{"formula": "Co(N,N,N',N'-tetramethylethylenediamine)Cl2* + Si* → Co(N,N,N',N'-tetramethylethylenediamine)Cl* + SiCl* on Co(0001)", "case": "tmeda: tetramethylethylenediamine", "xc": "optB88-vdW//rev-vdW-DF2", "remark": "this method puts whole depositions too far uphill; a bond is so stretched that an adsorbate may be little more than its pieces; a pose with a barely broken bond is lower", "reaction energy E_rxn, non-interacting separate adsorbates [eV]": 0.04}
{"formula": "carbon-doped P6₃mc AlN with 1.39% substitution on the aluminum sublattice (6.7×10²⁰ dopant atoms/cm³)", "case": "neutral-dopant supercell, cell held at the pristine r2SCAN lattice, mirror-only site symmetry, spin-orbit coupling omitted", "xc": "r2SCAN", "remark": "not checked against measurements; another form is close in energy, and other methods may prefer it", "mean energy of the minority-spin C p level in the conduction band (above the valence band edge) [eV]": 4.86, "bottom of the minority-spin C p level in the conduction band (above the valence band edge) [eV]": 4.78, "top of the minority-spin C p level in the conduction band (above the valence band edge) [eV]": 4.90, "filling of the minority-spin C p level in the conduction band [%]": 0.0, "share on C of the minority-spin C p level in the conduction band [%]": 45}